Calculated properties

formula & symmetry & case & functional & remark & result & expt. \\
\hline
rhombohedral PbSSeSn & R3m & (11-20) face, t_film = 8.4 Å & DFT-PBEsol & - & ionization potential 4.5 eV & - \\
Sr2TiSnO6 & P4/mmm & - & SevenNet-0+D3(BJ) (machine-learned potential) & - & formation energy from the elements -2.8 eV per atom & - \\
rhombohedral AlInPSb & R3m & - & DFT-PBEsol & - & lattice parameter a 4.212 Å; lattice constant c 21.09 Å & - \\
Mg7Al & P-6m2 & neutral Al vacancy, 48-atom cell, Al-rich & DFT-PBEsol & doubtful & E_form 0.6 eV & - \\
trigonal Al2CdPt & P-3m1 & (10-10) face, t_film = 14.2 Å & DFT-PBEsol & - & density of states within about 0.2 eV of the Fermi energy 0.341 states/eV per atom & - \\
trigonal CN3Nb2Ta2 & P3m1 & neutral antisite nitrogen on the carbon sublattice, 32-atom simulation cell, with respect to the elemental phases & DFT-PBE & - & E_form -1.0 eV & - \\
L10 PdPt & P4/mmm & neutral Pt-on-Pd antisite, 32-atom cell, Pt-rich & SevenNet-l3i5 (machine-learned potential) & - & E_form -0.1 eV & - \\
L21 AlNbRu2 & - & neutral niobium vacancy defect, 32-atom simulation cell, with respect to the elemental phases & DFT-PBE & - & E_form 4.5 eV & - \\
SSeW & - & neutral sulfur vacancy defect in a sheet, 36 atoms/cell & HSEsol & doubtful & ionization potential 6.2 eV & - \\
2H-AlP & - & - & DFT-r2SCAN & - & calculated E_g (direct) 2.929 eV & AlP (F-43m): smallest direct gap 3.62 eV \\
monoclinic Al2B3N5 & C2 & (100) face, t_film = 12.5 Å & DFT-PBE & - & conduction band minimum below the vacuum level 2.1 eV & - \\
rhombohedral BiLa2O6Ti & R3 & neutral hydrogen interstitial, 30-atom simulation cell, with respect to the elemental phases & DFT-PBE & - & E_form -0.1 eV & - \\
orthorhombic Co3Pd & Imm2 & (100) face, t_film = 6.4 Å & DFT-PBEsol & - & density of states within about 0.2 eV of the Fermi energy 1.277 states/eV per atom; spin polarisation near the Fermi level -74.23 %; largest local magnetic moment (spin contribution) 1.976 μB & - \\
orthorhombic O4SiTi & Cmmm & - & DFT-PBE & - & calculated E_g (direct) 1.106 eV & - \\
STeTi & - & neutral tellurium vacancy defect in a sheet, with +3% equibiaxial in-plane strain applied to a 36-atom cell & DFT-PBEsol & - & density of states within about 0.4 eV of the Fermi energy 0.474 states/eV per atom; spin polarisation near the Fermi level 13.88 %; net spin magnetic moment per cell 1.546 μB; largest local magnetic moment (spin contribution) 0.152 μB & - \\
CsKAg4Cl4IBr & Pm & neutral O interstitial, 24-atom cell, from the pure elements & PBE+D3(BJ) & doubtful: it includes the strain energy of another functional's geometry & E_form 0.7 eV & - \\